DFT results

Rb2PbPuBr8 [P2/m] / r2SCAN+U / Rb 4p PDOS per atom integrated over occupied states 6.0 / Rb 4p-band center vs. VBM (occupied states) -9.59 eV / Pb 6s PDOS per atom integrated over occupied states 2.0 / Pb 6s-band center vs. VBM (occupied states) -6.51 eV / Pb 6p PDOS per atom integrated over occupied states 1.3 / Pu 6d PDOS per atom integrated over occupied states 2.2
triclinic C$_7$H$_8$BrNO [P$\bar{1}$] / r2SCAN+rVV10 / C 2p PDOS per atom integrated over occupied states 2.7 / C 2p-band center vs. VBM (occupied states) -4.91 eV / H 1s PDOS per atom integrated over occupied states 0.6 / H 1s-band center vs. VBM (occupied states) -5.18 eV / O 2p PDOS per atom integrated over occupied states 4.6 / O 2p-band center vs. VBM (occupied states) -4.52 eV
tetragonal Ni$_{14}$SnSb [P4/mmm] / r2SCAN / Ni 3d PDOS per atom integrated over occupied states 8.8 / centre of gravity of the occupied Ni 3d states with respect to the Fermi energy -2.19 eV / Sn 5s PDOS per atom integrated over occupied states 1.4 / centre of gravity of the occupied Sn 5s states with respect to the Fermi energy -8.88 eV / Sn 5p PDOS per atom integrated over occupied states 3.1 / centre of gravity of the occupied Sn 5p states with respect to the Fermi energy -4.70 eV
monoclinic Ru$_2$Rh [Cm] / r2SCAN / Ru 4d PDOS per atom integrated over occupied states 7.1 / centre of gravity of the occupied Ru 4d states with respect to the Fermi energy -3.29 eV / Rh 4d PDOS per atom integrated over occupied states 8.1 / centre of gravity of the occupied Rh 4d states with respect to the Fermi energy -3.54 eV
orthorhombic LaCo$_2$AlC [Cmcm] / r2SCAN / Al 3p PDOS per atom integrated over occupied states 2.3 / centre of gravity of the occupied Al 3p states with respect to the Fermi energy -2.47 eV / C 2p PDOS per atom integrated over occupied states 3.1 / centre of gravity of the occupied C 2p states with respect to the Fermi energy -3.58 eV
YCu5Ga2 [Immm] / r2SCAN / Y 4d PDOS per atom integrated over occupied states 2.1 / centre of gravity of the occupied Y 4d states with respect to the Fermi energy -2.40 eV / Cu 3d PDOS per atom integrated over occupied states 9.7 / centre of gravity of the occupied Cu 3d states with respect to the Fermi energy -3.21 eV / Ga 4s PDOS per atom integrated over occupied states 1.3 / centre of gravity of the occupied Ga 4s states with respect to the Fermi energy -6.84 eV
orthorhombic BaNi$_5$P$_2$ [Immm] / r2SCAN / Ba 5p PDOS per atom integrated over occupied states 6.0 / centre of gravity of the occupied Ba 5p states with respect to the Fermi energy -13.23 eV / Ni 3d PDOS per atom integrated over occupied states 8.9 / centre of gravity of the occupied Ni 3d states with respect to the Fermi energy -2.00 eV / P 3p PDOS per atom integrated over occupied states 4.0 / centre of gravity of the occupied P 3p states with respect to the Fermi energy -5.15 eV
monoclinic Sm$_2$MnTiO$_6$ [P2$_1$/c] / r2SCAN+U / Sm 5d PDOS per atom integrated over occupied states 1.2 / Sm 5d-band center vs. VBM (occupied states) -4.23 eV / Mn 3d PDOS per atom integrated over occupied states 5.2 / Mn 3d-band center vs. VBM (occupied states) -2.57 eV / Ti 3d PDOS per atom integrated over occupied states 1.9 / Ti 3d-band center vs. VBM (occupied states) -4.55 eV
CaMgAu2Sb2 [Pm] / r2SCAN / Au 5d PDOS per atom integrated over occupied states 9.7 / centre of gravity of the occupied Au 5d states with respect to the Fermi energy -5.83 eV / Sb 5s PDOS per atom integrated over occupied states 1.8 / centre of gravity of the occupied Sb 5s states with respect to the Fermi energy -10.22 eV / Sb 5p PDOS per atom integrated over occupied states 4.2 / centre of gravity of the occupied Sb 5p states with respect to the Fermi energy -3.60 eV
orthorhombic ScRhPtAu [Pmmm] / r2SCAN / Sc 3d PDOS per atom integrated over occupied states 1.8 / centre of gravity of the occupied Sc 3d states with respect to the Fermi energy -2.75 eV / Rh 4d PDOS per atom integrated over occupied states 8.4 / centre of gravity of the occupied Rh 4d states with respect to the Fermi energy -1.92 eV / Pt 5d PDOS per atom integrated over occupied states 9.0 / centre of gravity of the occupied Pt 5d states with respect to the Fermi energy -3.10 eV
Er(SeO3)Cl [Pnma] / r2SCAN / O 2p PDOS per atom integrated over occupied states 4.9 / O 2p-band center vs. VBM (occupied states) -2.43 eV
beta-Na$_2$MnP$_2$O$_7$ / r2SCAN+U / Mn 3d PDOS per atom integrated over occupied states 5.2 / Mn 3d-band center vs. VBM (occupied states) -2.12 eV / P 3p PDOS per atom integrated over occupied states 1.1 / P 3p-band center vs. VBM (occupied states) -6.47 eV / O 2p PDOS per atom integrated over occupied states 5.1 / O 2p-band center vs. VBM (occupied states) -4.19 eV
tetragonal Ag$_4$TeSe$_5$ [I4/m] / r2SCAN / Ag 4d PDOS per atom integrated over occupied states 9.7 / centre of gravity of the occupied Ag 4d states with respect to the Fermi energy -3.92 eV / Te 5s PDOS per atom integrated over occupied states 1.9 / centre of gravity of the occupied Te 5s states with respect to the Fermi energy -11.86 eV / Te 5p PDOS per atom integrated over occupied states 3.4 / Se 4p PDOS per atom integrated over occupied states 4.6
tetragonal LaRuPO [P4/nmm] / r2SCAN / P 3p PDOS per atom integrated over occupied states 3.4 / centre of gravity of the occupied P 3p states with respect to the Fermi energy -4.14 eV / O 2p PDOS per atom integrated over occupied states 4.6 / centre of gravity of the occupied O 2p states with respect to the Fermi energy -3.85 eV
monoclinic RbAuGeSe$_3$ [C2/m] / r2SCAN+rVV10 / Ge 4p PDOS per atom integrated over occupied states 2.3 / Se 4p PDOS per atom integrated over occupied states 4.6 / Se 4p-band center vs. VBM (occupied states) -2.42 eV
monoclinic C$_{10}$H$_9$Cl$_4$N$_3$Pt [P2$_1$/m] / r2SCAN+rVV10 / Pt 5d PDOS per atom integrated over occupied states 7.9 / Pt 5d-band center vs. VBM (occupied states) -4.24 eV / C 2p PDOS per atom integrated over occupied states 2.6 / C 2p-band center vs. VBM (occupied states) -5.26 eV / N 2p PDOS per atom integrated over occupied states 3.3 / N 2p-band center vs. VBM (occupied states) -5.97 eV